Compound, Space group, Theory, Crystal density [g cm⁻³], Formation energy with respect to competing phases [meV per atom], Cohesion energy [eV/atom], N(E_F) [per eV per atom]
orthorhombic Y3GaO, "Pnma, #62", r2SCAN+rVV10, 5.62, 48, 5.37, 0.63